Simulation summary

Crystal, Symmetry, System, Functional, Remark, Result
MoPBr, "P-6m2, no. 187", -, r2SCAN+rVV10, -, density of states within about 0.2 eV of the Fermi level 0.902 states/eV per atom
Ga₂YLaO₆, "P-3m1, no. 164", -, PBE, -, lowest optical phonon at the zone centre (negative if imaginary) 88.26 cm⁻¹; mean electronic relative permittivity 4.362; long-wavelength refractive index (mean over directions) 2.089; birefringence (extraordinary less ordinary index) -0.013
ordered Sb₂Se₁.₅Te₁.₅, -, nanosheet, PBE+D3(BJ), -, mean electron mass 0.12 electron masses
SnGeBi₄Te₈, -, nanosheet, HSE06, -, calculated smallest direct gap 1.297 eV
GeBi₂Sb₂Te₇, "P3m1, no. 156", -3% biaxial strain parallel to (0001), rev-vdW-DF2, -, lattice constant a 4.216 Å; lattice constant c 24.62 Å; density 7.130 g/cm³; mean distance to the nearest neighbour 3.024 Å; shortest distance from Bi to its first shell of neighbours 3.048 Å; longest distance from Bi to its first shell of neighbours 3.254 Å
NiO₂, -, "nanosheet, in-plane strain: -1.5%, biaxial", WC, without LO-TO splitting, top optical phonon 669 cm⁻¹
Re₃B, "Cmcm, no. 63", "-1.5% [100] uniaxial strain, lateral dimensions fixed", PET-MAD-S 1.6 (machine-learned potential), -, "energy relative to the unstrained cell 3.881 meV/atom; uniaxial stress, positive in tension -6.784 GPa"
CuPtZr₂, "P4/mmm, no. 123", -, SevenNet-l3i5 (machine-learned potential), without LO-TO splitting, top optical phonon 218 cm⁻¹